DFT results

At the DFT-r2SCAN level, TbScS2 in R-3m (remark: 4f moments left out) shows a magnetic moment of 0.0 μB per atom. At the DFT-r2SCAN level, Li2OsPt in P-6m2 shows a magnetic moment of 0.0 μB per atom. At the DFT-r2SCAN level, Sm2ONCl in P3m1 (remark: 4f moments left out) shows a magnetic moment of 0.0 μB per atom. At the r²SCAN+rVV10 level, K2AlF5 in P4/mmm shows a magnetic moment of 0.0 μB per atom. At the r²SCAN+rVV10 level, TlC2O2 in Fmmm shows a magnetic moment of 0.0 μB per atom. At the DFT-r2SCAN level, half-Heusler MgAgAs shows a magnetic moment of 0.0 μB per atom. According to r²SCAN+rVV10, SrB2O4 in Pbcn has a magnetic moment of 0.0 μB per atom. At the DFT-r2SCAN level, LaAuSn in P-6m2 shows a magnetic moment of 0.0 μB per atom. According to DFT-r2SCAN, KF3 in P4/mbm has a magnetic moment of 0.0 μB per atom. At the DFT-r2SCAN level, Cs2InCrBr6 in Fm-3m shows a magnetic moment of 0.0 μB per atom. At the r²SCAN+rVV10 level, MgZrNi2Bi2 in P-4m2 shows a magnetic moment of 0.0 μB per atom. At the DFT-r2SCAN level, V3BC2 in Cmcm shows a magnetic moment of 0.0 μB per atom. According to DFT-PBEsol, ZrZnGa2 in P4/mmm has a magnetic moment of 0.0 μB per atom. According to r²SCAN+D4, GaGeS in R-3m has a magnetic moment of 0.0 μB per atom. According to DFT-PBEsol, AgBCl4 in I-4 has a magnetic moment of 0.0 μB per atom. According to DFT-r2SCAN, HfPtSi in Pnma has a magnetic moment of 0.0 μB per atom. At the DFT-PBE level, Fe3Ru4Ge in Im-3m shows a magnetic moment of 0.0 μB per atom. According to DFT-PBEsol, Rh2TaSn in I4/mmm has a magnetic moment of 0.0 μB per atom. According to rev-vdW-DF2, AsTeCl in C2/m has a magnetic moment of 0.0 μB per atom. At the r²SCAN+rVV10 level, Ca3SnSe4 in P4/mmm shows a magnetic moment of 0.0 μB per atom. At the DFT-r2SCAN level, LaPtSi3 in I4mm shows a magnetic moment of 0.0 μB per atom. According to DFT-r2SCAN, NbZnAl2 in P4/mmm has a magnetic moment of 0.0 μB per atom. According to DFT-PBE, NiTa2S5 in Cmcm has a magnetic moment of 0.0 μB per atom. At the DFT-HSE06 level, Rb2C2O4 in Pbam shows a magnetic moment of 0.0 μB per atom.